Calculated properties

Cd2Be3S3Se2 [Imm2] was studied in r2SCAN meta-GGA, where its V/N equals 19.4 Å^3/atom.

the Ti-Ni compound Ti2Ni [I4/mmm] (ε_biax = +1.2% in the (001) plane) was studied in r2SCAN meta-GGA, where its ε⊥ (normal to the (001) plane) equals -1.409 %.

Within PET-OMat-S (machine-learned potential), Nb2Zn [I4/mmm] is found to have a Voigt–Reuss–Hill shear modulus of 54.62 GPa, an aggregate Young's modulus Y (VRH) of 145.5 GPa, an elastic tensor component C11 of 196.1 GPa, an elastic tensor component C12 of 145.1 GPa, an elastic tensor component C13 of 100.8 GPa and an elastic tensor component C33 of 218.0 GPa.

Rb3Al2GaBi3H3 [R3] (uniaxial strain ∥ [1-100]: +3%) was studied in MN15-L, where its calculated energy gap equals 0.51 eV.